- glassy InGaZnO4, O atom (bonded to 1 In, 1 Ga and 2 Zn; 2.85 Å from the defect) at interstitial H (charge -1; as a hydroxyl; nearest metals Zn at 2.4 Å, Zn at 2.5 Å, In at 2.6 Å, Zn at 3.0 Å and Ga at 3.4 Å): LAK on r2SCAN geometries (remark: such values missed their lab check; a learned potential made the glass; metals trap two of the electrons, and in HSE06 such forms are almost never as stable as charge +1) nuclear quadrupole coupling constant C_Q of ¹⁷O -2.31 MHz
- CO adlayer on the Al/Rh-terminated RhAl(110) surface, 1.01 nm² cell: RPBE//rev-vdW-DF2 (remark: not checked against measurements; a forced packing, past saturation) average adsorption energy per adsorbate at a coverage of 12.9 nm⁻² (negative if bound) -0.42 eV, average adsorption energy per adsorbate at a coverage of 13.8 nm⁻² (negative if bound) -0.25 eV, average adsorption energy per adsorbate at a coverage of 15.8 nm⁻² (negative if bound) 0.02 eV
- SiMe3F adsorbed on bare Ru(0001), coverage 0.99 per nm², intact: r2SCAN+rVV10 (remark: at best metastable, as a reacted form is lower in r2SCAN+rVV10) surface deformation energy 0.02 eV, distortion energy of the adsorbate, E_dist,ads 0.03 eV, interaction energy between the distorted adsorbate and distorted surface -0.71 eV, nonlocal correlation contribution to the adsorption energy (dispersion) -0.41 eV
- H atom elimination from C2H5 upon gas-phase electron capture to leave the CH3CH⁻ anion, parent molecule: ethyl radical: r2SCAN-D4//ωB97X-D3(BJ) (remark: not checked against measurements) 0 K thermochemical limit for the reaction 4.24 eV